We ran HSE06 hybrid DFT on Ru on Zr's site in ZrSiO4 (I41/amd) and found that its nearest-neighbor Ru-O distance (charge state +2) is 1.94 Å, its Δr(Ru) from the lattice site, q = +2 is 0.15 Å, its nearest-neighbor Ru-O distance (charge state +1) is 1.96 Å, its Δr(Ru) from the lattice site, q = +1 is 0.32 Å, its nearest-neighbor Ru-O distance (charge state 0) is 1.98 Å and its Δr(Ru) from the lattice site, q = 0 is 0.38 Å.